| Compound | Symmetry | Case | Theory | Density of states within about 0.2 eV of the Fermi level [states/eV per atom] | Mean Fermi velocity [10⁵ m/s] |
|---|---|---|---|---|---|
| AlRuAuNi | Pmmm, no. 47 | at 9 GPa | GGA-PBEsol | 0.831 | 2.565 |